Calculated properties

Fe1 Ga1 Ru1 Ta1 in F-43m, #216 | DFT (r2SCAN) | electrons per atom (filled shells, Ga 4s) 1.1 | band centre from the valence band top (filled shells, Ga 4s) -8.07 eV | electrons per atom (filled shells, Ga 4p) 2.4 | band centre from the valence band top (filled shells, Ga 4p) -4.18 eV
Ho1 In1 Zn1 in P63/mmc, #194 | DFT (r2SCAN) | electrons per atom (filled shells, Ho 5d) 2.3 | band centre from the Fermi level (filled shells, Ho 5d) -2.03 eV | electrons per atom (filled shells, Zn 3d) 9.9 | band centre from the Fermi level (filled shells, Zn 3d) -7.44 eV | electrons per atom (filled shells, In 5s) 1.2 | band centre from the Fermi level (filled shells, In 5s) -6.07 eV